Calculated properties

Si(100)-(2×1), with one H on each dimer atom, etch step (*Ge)2(*GeH)SiF + HF(g) → (*Ge)2SiF2 + *GeH2 (HF breaking the Si-Ge dimer bond; Ge in place of three of the site's Si neighbours), 1.18 nm² cell by r2SCAN+rVV10 => length of the new Si-F bond in the product 1.60 Å, length of the new Ge-H bond in the product 1.52 Å
amorphous SiO<sub>2</sub> slab with an areal density of 4.1 OH per nm², etch step (*O)3Si(OH) + HF(g) + HF(g) → (*O)3SiF + HF(g) + H2O(g) (HF replacing OH, with a second HF as the proton's relay), Si site with initial Si–O bond lengths of 1.60, 1.63, 1.64 and 1.64 Å, cell area 1.45 nm² by r2SCAN+rVV10 (remark: one patch of a glass that a learned potential made; one site of one small amorphous model; the surface is metastable, as it has a lower form) => length of the new Si-F bond in the product 1.57 Å
amorphous Si<sub>3</sub>N<sub>4</sub> surface terminated with 4.3 NH<sub>2</sub> and 4.3 NH per nm², etch step (*N)3Si(NH2) + HF(g) → (*N)2SiF(NH2) + *NH (HF breaking the Si-N back bond, with a neighbouring group of the surface as the proton's relay), Si center with Si-N distances of 1.73, 1.73, 1.79 and 1.79 Å before reaction, 1.79 Å bond cleaved, 1.16 nm² simulation cell by r2SCAN+rVV10 (remark: its edge-sharing tetrahedra may be unusually reactive; one patch of a glass that a learned potential made; one site of one small amorphous model; the surface is metastable, as it has a lower form) => length of the new Si-F bond in the product 1.60 Å, length of the new N-H bond in the product (shorter of two) 1.01 Å, length of the new N-H bond in the product (longer of two) 1.01 Å
Si0.5Ge0.5(100)-(2×1), with one F on each dimer atom, etch step (*Ge)2(*GeF)SiF + F2(g) → (*Ge)2SiF2 + *GeF2 (F2 breaking the Si-Ge dimer bond), at a site where one Si atom starts bonded to F at 1.59, Ge at 2.38, Ge at 2.39, Ge at 2.46 Å, 1.22 nm² cell by r2SCAN+rVV10 (remark: one random arrangement of the alloy) => length of the new Si-F bond in the product 1.58 Å, length of the new Ge-F bond in the product 1.72 Å
amorphous Si<sub>2</sub>N<sub>2</sub>O terminated with 1.7 NH<sub>2</sub>, 3.4 OH and 3.4 NH groups per nm², etch step (*NH)2(*O)Si(OH) + HF(g) + NH3(g) → (*NH)2(*O)SiF + H2O(g) + NH3(g) (HF replacing OH, with NH3 as the proton's relay), central Si with r(Si–O) = 1.62, 1.66 Å and r(Si–N) = 1.70, 1.73 Å before reaction, scissile bond 1.62 Å, A<sub>cell</sub> = 1.18 nm² by r2SCAN+rVV10 (remark: its edge-sharing tetrahedra may be unusually reactive; one patch of a glass that a learned potential made; one site of one small amorphous model; the surface is metastable, as it has a lower form) => length of the new Si-F bond in the product 1.59 Å